Simulation summary

| Formula | System | Method | Remark | Result |
|---|---|---|---|---|
| (2×1)-reconstructed Si0.5Ge0.5(100) with each dimer atom capped by one H | reaction Si-H* + RuO4 → Si-(RuO4·H)*, 1.22 nm² cell | rev-vdW-DF2//r²SCAN+rVV10 | r2SCAN+rVV10 missed its lab check on barriers; one random arrangement of the alloy | transition-state energy (relative to the separated reactants) -0.37 eV |
| methylated a-SiO2 (SiOCH model) with 2.8 Si-CH3 and 1.4 OH per nm² | reaction Ru(tmm)(CO)3 → Ru(tmm)(CO)2* + CO (Ru(tmm)(CO)3 = tricarbonyl(trimethylenemethane)ruthenium) at a full inhibitor layer of (3-aminopropyl)triethoxysilane (bound by APTES + H* → SiC7H18NO2* + C2H6O; 0.7 per nm²), 1.45 nm² cell, gas at 10 Pa | transition-state theory on r²SCAN+rVV10 | not checked against measurements; one patch of a glass that a learned potential made; the slab may have a lower form; with estimated vibrations | log10 of the net rate per site in s⁻¹, ignoring competing reactions (150 °C) -17.0; log10 of the net rate per site in s⁻¹, ignoring competing reactions (250 °C) -13.8; log10 of the net rate per site in s⁻¹, ignoring competing reactions (350 °C) -11.7 |
| hydroxylated rutile SnO2(110), with 4.7 terminal OH and 4.7 bridging OH per nm² | reaction O-H* + RuO4 → O-RuO3(OH)*, 1.29 nm² cell, gas at 10 Pa | transition-state theory on optB88-vdW//r²SCAN+rVV10 | r2SCAN+rVV10 missed its lab check on sticking probabilities; includes a surface proton's move; sensitive to the slab's thickness; the product can fall back, so it assumes a further step that takes 1 s; the product is barely a minimum | log10 of the net rate per site in s⁻¹, ignoring competing reactions (150 °C) -20.6; log10 of the net rate per site in s⁻¹, ignoring competing reactions (250 °C) -19.1; log10 of the net rate per site in s⁻¹, ignoring competing reactions (350 °C) -18.1; log10 of the net rate per site in s⁻¹, ignoring competing reactions (450 °C) -17.4 |
| Ru (0001), bare | reaction C4H10N* + H2 → BuNH2 + H* at a full inhibitor layer of butylamine (bound by BuNH2 → C4H10N* + ½ H2; 2.5 per nm²), 1.57 nm² cell | r²SCAN+rVV10 | this method missed its lab check on layers' densities and losses | reaction energy (from the separated reactants to the adsorbed products) -1.20 eV; reaction energy (from the separated reactants to the separated products) 0.30 eV; desorption energy of the gaseous product 1.50 eV |
| clean (001) surface of C54-TiSi2 | methoxo(methyl)bis(methylcyclopentadienyl)hafnium adsorbed, 1.57 nm² cell | RPBE//r²SCAN+rVV10 | not checked against measurements; a lower, reacted state exists; the slab has a lower form | molecular adsorption energy (negative if bound) 0.63 eV |
| a-HfO2 with 6.7 F/nm² | bis(ethylcyclopentadienyl)ruthenium adsorbed on a full inhibitor layer of aniline (bound by aniline → aniline*; 3.3 per nm²), 1.19 nm² cell | transition-state theory on rev-vdW-DF2//r²SCAN+rVV10 | not checked against measurements; one patch of a glass that a learned potential made; the slab has a lower form; with estimated vibrations | Arrhenius activation energy of molecular desorption (250 °C) 0.64 eV; log10 of the rate constant of molecular desorption in s⁻¹ (150 °C) 10.6; log10 of the rate constant of molecular desorption in s⁻¹ (250 °C) 12.1; log10 of the rate constant of molecular desorption in s⁻¹ (350 °C) 13.1 |
| Mo (110), bare | reaction ZnEt2 → ZnEt* + Et* (ZnEt2 = diethylzinc) at a full inhibitor layer of butanethiol (bound by BuSH → C4H9S* + ½ H2; 5.9 per nm²), 1.54 nm² cell, gas at 10 Pa | transition-state theory on r²SCAN+rVV10 | not checked against measurements; from a constrained structure, not a true saddle; the inhibitors move aside, over an unknown barrier; the top may be a constrained point on the way into the layer; with estimated vibrations | Arrhenius activation energy of the reaction from the adsorbed state (250 °C) 1.58 eV; log10 of the prefactor of the reaction from the adsorbed state in s⁻¹ (250 °C) 12.4; log10 of the rate constant of the reaction from the adsorbed state in s⁻¹ (250 °C) -2.9; log10 of the reverse rate constant in s⁻¹ (250 °C) 3.7; log10 of the forward rate per site in s⁻¹, ignoring the reverse reaction (250 °C) -12.4 |
| amorphous MoO3 with 4.1 OH per nm² (a model of molybdenum's native oxide) | reaction O-H* + Ru(EtCp)(dmpd) → O-Ru(EtCp)* + Hdmpd (Ru(EtCp)(dmpd) = (2,4-dimethylpentadienyl)(ethylcyclopentadienyl)ruthenium), 1.46 nm² cell | r²SCAN+rVV10 | this method missed its lab check on barriers; an electron probably moves on adsorption; from a constrained structure, not a true saddle; its electronic state is in doubt; one patch of a glass that a learned potential made; the adsorbed molecule is an ion | activation barrier (from the adsorbed state) 1.21 eV |
| Cu (111), bare | reaction [C6H6N]* + SiH(NMe2)3 → NMe2* + [C6H6N]SiH(NMe2)2 (SiH(NMe2)3 = tris(dimethylamino)silane) at a full inhibitor layer of aniline (bound by aniline → C6H6N* + ½ H2; 5.4 per nm²), less one molecule per cell,, 1.48 nm² cell, gas at 10 Pa | transition-state theory on rev-vdW-DF2//r²SCAN+rVV10 | not checked against measurements; a lower path may exist; a surface atom is drawn up, over an unknown barrier; an inhibitor lifts off the surface, over an unknown barrier; from a constrained structure, not a true saddle; with estimated vibrations | Arrhenius activation energy of the reaction from the adsorbed state (250 °C) 4.12 eV; log10 of the rate constant of the reaction from the adsorbed state in s⁻¹ (250 °C) -27.6; log10 of the reaction probability per collision (250 °C) -42.3 |
| hydroxylated hexagonal La2O3(0001) slab with a surface OH concentration of 10.0 nm⁻² | reaction O-H* + Hf(NMe2)4 → O-Hf(NMe2)3* + HNMe2 (Hf(NMe2)4 = tetrakis(dimethylamido)hafnium) at a full inhibitor layer of butanethiol (bound by BuSH + OH* → C4H9S* + H2O; 5.8 per nm²), 1.20 nm² cell, gas at 10 Pa | transition-state theory on rev-vdW-DF2//r²SCAN+rVV10 | not checked against measurements; from a constrained structure, not a true saddle; the slab has a lower form; the surface has many forms, and lower ones may exist; with estimated vibrations | log10 of the rate constant of the reaction from the adsorbed state in s⁻¹ (250 °C) -102.5 |
| hydrogen-terminated 4H-SiC(0001) surface with one H bonded to each topmost Si | reaction Ru(tmm)(CO)3 → Ru(tmm)(CO)2* + CO (Ru(tmm)(CO)3 = tricarbonyl(trimethylenemethane)ruthenium), 0.98 nm² cell, gas at 10 Pa | transition-state theory on r²SCAN+rVV10 | not checked against measurements; on the hexagonally stacked one of this polytype's two terraces | Arrhenius activation energy of desorption of the gaseous product (250 °C) 0.04 eV; log10 of the prefactor of desorption of the gaseous product in s⁻¹ (250 °C) 13.3; log10 of the rate constant of desorption of the gaseous product in s⁻¹ (250 °C) 12.9 |
| bare TiN(100) | reaction [C3H7O]* + MoO2Cl2 → Cl* + [C3H7O]MoO2Cl at a full inhibitor layer of isopropanol (bound by iPrOH → C3H7O* + ½ H2; 5.0 per nm²), less one molecule per cell,, 1.78 nm² cell, gas at 10 Pa | transition-state theory on optB88-vdW//r²SCAN+rVV10 | not checked against measurements; in the adsorbed product the ligand only bridges to the surface; with estimated vibrations | log10 of the reverse rate constant in s⁻¹ (400 °C) 12.8 |
| W (110), bare | reaction C2H5O* → C2H5* + O* at a full inhibitor layer of ethanol (bound by EtOH → C2H5O* + ½ H2; 6.7 per nm²), 1.48 nm² cell | transition-state theory on optB88-vdW//r²SCAN+rVV10 | r2SCAN+rVV10 missed its lab check on layers' densities and losses; a lower path may exist; the products may lie far above their lowest places; with estimated vibrations | log10 of the reverse rate constant in s⁻¹ (250 °C) -5.8 |
| GaN(0001), with OH on three in four of the top Ga atoms and H2O on the rest | tricarbonyl(trimethylenemethane)ruthenium adsorbed, 1.05 nm² cell, gas at 10 Pa | transition-state theory on ωB97M-V//r²SCAN+rVV10 | not checked against measurements; the polar slab has an unscreened field; the slab has a lower form | log10 of the equilibrium fractional coverage by the intact molecule, ignoring reactions (250 °C) -8.8 |
| hydroxylated monoclinic ZrO2(-111), with 4.5 bridging OH per nm², carrying the product of Ru(dmbd)(CO)3 → Ru(dmbd)(CO)2* + CO | reaction Ru(dmbd)(CO)2* + H2 → Ru(dmbd)(CO)(H2)* + CO, 1.33 nm² cell | HSE06-D3(BJ)//r²SCAN+rVV10 | not checked against measurements | activation barrier (from the adsorbed state) 1.91 eV; transition-state energy (relative to the separated reactants) 1.69 eV; reaction energy (from the separated reactants to the adsorbed products) 1.15 eV; reaction energy (from the separated reactants to the separated products) 1.23 eV; desorption energy of the gaseous product 0.08 eV |
| amorphous Si3N4 with 4.3 NH2 and 4.3 NH per nm² | reaction [C9H21NO3Si]H* + Ru(EtCp)2 → [C9H21NO3Si]Ru(EtCp)* + EtCpH (Ru(EtCp)2 = bis(ethylcyclopentadienyl)ruthenium) at a full inhibitor layer of (3-aminopropyl)triethoxysilane (bound by APTES → SiC9H22NO3* + H*; 1.7 per nm²), less one molecule per cell,, 1.16 nm² cell | r²SCAN+rVV10 | one patch of a glass that a learned potential made; the slab has a lower form | Bader charge of the reacting N atom at the transition state -1.51 e; Bader charge of the reacting H atom at the transition state 0.28 e; Bader charge of the reacting Ru atom at the transition state 0.79 e; Bader charge of the reacting C atom at the transition state -0.13 e |
| amorphous WO3 with an OH density of 4.1 nm⁻², as a model of native W oxide | reaction C5H13O2Si* + H* → C3H8 + C2H6O2Si* at a full inhibitor layer of trimethoxy(propyl)silane (bound by Si(nPr)(OMe)3 + H* → SiC5H13O2* + CH4O; 2.0 per nm²), 1.46 nm² cell | transition-state theory on HSE06-D3(BJ)//r²SCAN+rVV10 | r2SCAN+rVV10 missed its lab check on layers' densities and losses; a higher saddle may lie on the way; a lower path may exist; one patch of a glass that a learned potential made; with estimated vibrations | log10 of the rate constant of the forward reaction in s⁻¹ (250 °C) -8.6 |
| a-Al2O3 with 7.2 F/nm² | reaction F* + Hf(MeCp)2Me(OMe) → OMe* + Hf(MeCp)2MeF (Hf(MeCp)2Me(OMe) = methoxo(methyl)bis(methylcyclopentadienyl)hafnium), 2.22 nm² cell | ωB97M-V//r²SCAN+rVV10 | not checked against measurements; one patch of a glass that a learned potential made; the slab has a lower form | reaction energy (from the separated reactants to the adsorbed products) -1.50 eV; reaction energy (from the separated reactants to the separated products) -0.07 eV; desorption energy of the gaseous product 1.42 eV |
| Rh (111), bare | MoCl5 adsorbed on a full inhibitor layer of (dimethylamino)trimethylsilane (bound by SiMe3(NMe2) → SiC5H14N* + ½ H2; 2.0 per nm²), 0.99 nm² cell | transition-state theory on r²SCAN+rVV10 | not checked against measurements; r2SCAN+rVV10's magnetism here may be an artefact; the inhibitors move aside, over an unknown barrier; with estimated vibrations | Arrhenius activation energy of molecular desorption (400 °C) 3.93 eV; log10 of the prefactor of molecular desorption in s⁻¹ (400 °C) 18.4; log10 of the rate constant of molecular desorption in s⁻¹ (250 °C) -19.5; log10 of the rate constant of molecular desorption in s⁻¹ (400 °C) -11.0; log10 of the rate constant of molecular desorption in s⁻¹ (550 °C) -5.7 |
| disordered RuO2 layer on Ru(0001), with 3.8 OH per nm² (a model of ruthenium's native oxide) | reaction O-H* + Hf(NMe2)4 → O-Hf(NMe2)3* + HNMe2 (Hf(NMe2)4 = tetrakis(dimethylamido)hafnium) at a full inhibitor layer of bis(dimethylamino)dimethylsilane (bound by SiMe2(NMe2)2 + H* → SiC4H12N* + C2H7N; 1.9 per nm²), less one molecule per cell,, 1.57 nm² cell | optB88-vdW//r²SCAN+rVV10 | not checked against measurements; its electronic state is in doubt; one patch of a glass that a learned potential made | reaction energy (from the separated reactants to the separated products) -2.44 eV |
| OH-terminated wz-CoO(0001), 5.7 bridge-bonded OH per nm², a model for cobalt's native oxide | reaction O-[C3H9Si]* + Ru(EtCp)2 → O-Ru(EtCp)* + [C3H9Si]EtCp (Ru(EtCp)2 = bis(ethylcyclopentadienyl)ruthenium) at a full inhibitor layer of (dimethylamino)trimethylsilane (bound by SiMe3(NMe2) + H* → SiC3H9* + C2H7N; 2.8 per nm²), less one molecule per cell,, 1.40 nm² cell | r²SCAN+rVV10 | not checked against measurements; a higher saddle may lie on the way; from a constrained structure, not a true saddle | transition-state energy (relative to the separated reactants) 3.17 eV; activation barrier (from the adsorbed state) 4.20 eV |
| amorphous Ta2O5 with 4.7 OH per nm² | reaction O-H* + MoCl5 → O-MoCl4* + HCl at a full inhibitor layer of butanethiol (bound by BuSH + OH* → C4H9S* + H2O; 3.1 per nm²), less one molecule per cell,, 1.27 nm² cell, gas at 10 Pa | transition-state theory on r²SCAN+rVV10 | not checked against measurements; from a constrained structure, not a true saddle; one patch of a glass that a learned potential made; the products lie above the transition state; the slab has a lower form; with estimated vibrations | log10 of the prefactor of the reaction from the adsorbed state in s⁻¹ (400 °C) 13.5; log10 of the rate constant of the reaction from the adsorbed state in s⁻¹ (400 °C) 9.7 |
| Cl-terminated Si(100)-(2×1), one Cl per surface dimer atom | reaction RuO4 → RuO3* + O* (opening one of the surface's Si-Si bonds, with one of its O inserted into a bond of the surface), 1.18 nm² cell, gas at 10 Pa | transition-state theory on HSE06-D3(BJ)//r²SCAN+rVV10 | r2SCAN+rVV10 missed its lab check on sticking probabilities; a higher saddle may lie on the way; a lower, reacted state exists; a structure isn't fully relaxed; other bonds change too; the product isn't quite the equation's | log10 of the net rate per site in s⁻¹, ignoring competing reactions (150 °C) 4.3; log10 of the net rate per site in s⁻¹, ignoring competing reactions (250 °C) 4.3; log10 of the net rate per site in s⁻¹, ignoring competing reactions (350 °C) 4.2; log10 of the net rate per site in s⁻¹, ignoring competing reactions (450 °C) 4.2 |